Computed values

| Formula | Symmetry | System | Method | HSE06 depth of the Sn donor level below the CBM [eV] | HSE06 defect acceptor level above the VBM [eV] | HSE06-calculated depth ΔE of the deepest defect level from the closer of Ec and Ev [eV] |
|---|---|---|---|---|---|---|
| orthorhombic GaS3Sc | Cmc21 | Sn-on-Sc substitution | the study of a defect in HSE06 (with r²SCAN+rVV10's lattice and size correction) | 0.93 | 1.89 | 0.93 |